DFT-r2SCAN gives an O atom (bonded to 2 In and 1 Ga; 3.77 Å from the defect) at interstitial H (charge +1; as a hydroxyl; nearest metals Ga at 2.4 Å, Ga at 2.7 Å, In at 2.8 Å, In at 2.8 Å and In at 2.8 Å) in amorphous oxide of In and Ga in the atomic ratio 1:1 (remark: not checked against measurements; a learned potential made the glass; without the cell's charged background, about 0.2 eV higher per unit of positive charge; with the core hole its sign may differ) an initial-state O 1s binding-energy shift (relative to its element's mean in the defect-free film) of 0.17 eV and an initial-state O 1s binding-energy shift (relative to the same atom without the defect) of 0.21 eV.
DFT-r2SCAN predicts that an O atom (bonded to 4 Zn; 3.73 Å from the defect) at an O vacancy holding two H (charge +2; as one H on metal and a hydroxyl; the missing O was bonded to 1 Ga and 3 Zn; nearest metals Zn at 1.9 Å, Zn at 2.0 Å, Zn at 2.3 Å, Ga at 3.1 Å and Zn at 3.4 Å) in amorphous indium gallium zinc oxide with an atomic ratio of In:Ga:Zn = 2:1:3 (remark: not checked against measurements; a learned potential made the glass; without the cell's charged background, about 0.2 eV higher per unit of positive charge; with the core hole its sign may differ) has an initial-state O 1s binding-energy shift (relative to its element's mean in the defect-free film) of 0.14 eV and an initial-state O 1s binding-energy shift (relative to the same atom without the defect) of 0.10 eV.
DFT-r2SCAN gives an O atom (bonded to 1 In and 2 Ga; 2.88 Å from the defect) at interstitial H (charge +1; as a hydroxyl; nearest metals Ga at 2.3 Å, Ga at 2.5 Å, In at 2.5 Å, Ga at 2.6 Å and Ga at 3.0 Å) in amorphous In-Ga oxide (In:Ga = 1:5) (remark: not checked against measurements; a learned potential made the glass; without the cell's charged background, about 0.2 eV higher per unit of positive charge; with the core hole its sign may differ) an initial-state O 1s binding-energy shift (relative to its element's mean in the defect-free film) of -0.10 eV and an initial-state O 1s binding-energy shift (relative to the same atom without the defect) of -0.01 eV.
DFT-r2SCAN gives an O atom (of a hydroxyl; neighbours Ga at 2.08 Å (which has 6 O), In at 2.11 Å (5 O), In at 2.46 Å (5 O); H at 0.969 Å; 0.97 Å from the defect) at interstitial H (charge -1; as a hydroxyl; nearest metals In at 2.4 Å, Ga at 2.5 Å, Ga at 2.7 Å, In at 2.8 Å and In at 2.8 Å) in amorphous In-Ga-Zn oxide (In:Ga:Zn = 1:4:1) (remark: not checked against measurements; a learned potential made the glass; metals trap two of the electrons, and in HSE06 such forms are almost never as stable as charge +1; includes a lasting rearrangement of the glass; without the cell's charged background, about 0.2 eV higher per unit of positive charge; with the core hole its sign may differ) an initial-state O 1s binding-energy shift (relative to its element's mean in the defect-free film) of 0.34 eV and an initial-state O 1s binding-energy shift (relative to the same atom without the defect) of 0.47 eV.